Computed values

At the r²SCAN level, RhPdAs in P4/nmm shows a mass density of 10.12 g/cc, an energy relative to the most stable decomposition products of -32 meV atom⁻¹, a cohesive energy per atom of 4.63 eV atom⁻¹ and a total DOS at the Fermi energy of 0.14 per eV per atom. According to r²SCAN, NiIrZnGa in R-3m has a mass density of 12.42 g/cc, an energy relative to the most stable decomposition products of 7 meV atom⁻¹, a cohesive energy per atom of 4.38 eV atom⁻¹ and a total DOS at the Fermi energy of 0.45 per eV per atom. According to r2SCAN+rVV10, TiSnS3 in P-31m has a mass density of 3.06 g/cc, a cohesive energy per atom of 4.48 eV atom⁻¹ and a total DOS at the Fermi energy of 0.094 per eV per atom. According to PBE, La2GeCl2 in P-3m1 has a mass density of 4.26 g/cc, an energy relative to the most stable decomposition products of -13 meV atom⁻¹ and a cohesive energy per atom of 4.75 eV atom⁻¹. At the r²SCAN level, weberite-type Na2MgGaF7 shows a mass density of 3.40 g/cc, an energy relative to the most stable decomposition products of -3 meV atom⁻¹ and a cohesive energy per atom of 4.40 eV atom⁻¹. According to r²SCAN, Th4Ni3Rh in P21/m has a mass density of 11.48 g/cc, an energy relative to the most stable decomposition products of 16 meV atom⁻¹, a cohesive energy per atom of 5.92 eV atom⁻¹ and a total DOS at the Fermi energy of 0.82 per eV per atom. According to r²SCAN, SrMgSbF in P4/nmm has a mass density of 4.45 g/cc, an energy relative to the most stable decomposition products of 24 meV atom⁻¹ and a cohesive energy per atom of 3.89 eV atom⁻¹. According to r²SCAN, LiBC3 in Cmmm has a mass density of 2.07 g/cc, an energy relative to the most stable decomposition products of 48 meV atom⁻¹, a cohesive energy per atom of 6.34 eV atom⁻¹ and a total DOS at the Fermi energy of 0.034 per eV per atom. According to r²SCAN, URuRhZn in P4/nmm has a mass density of 12.72 g/cc, a cohesive energy per atom of 5.11 eV atom⁻¹ and a total DOS at the Fermi energy of 0.646 per eV per atom. According to r²SCAN, cesium monoxide in Fm-3m has a mass density of 5.04 g/cc, an energy relative to the most stable decomposition products of 76 meV atom⁻¹ and a cohesive energy per atom of 2.44 eV atom⁻¹. Experiment gives Cs2O (R-3m) a cohesive energy of 2.58 eV per atom (heats of formation). Experiment gives Cs2O (anti-CdCl2 type, R-3m) a density of 4.71 g/cm³ (powder, calculated from measured lattice constants, X-ray density). According to r2SCAN+rVV10, CsMoI4 in R3m has a mass density of 4.85 g/cc, an energy relative to the most stable decomposition products of 34 meV atom⁻¹ and a cohesive energy per atom of 2.94 eV atom⁻¹. According to PBE, ZrRe2Si2 in I4/mmm has a mass density of 10.58 g/cc, an energy relative to the most stable decomposition products of 243 meV atom⁻¹, a cohesive energy per atom of 6.55 eV atom⁻¹ and a total DOS at the Fermi energy of 0.66 per eV per atom.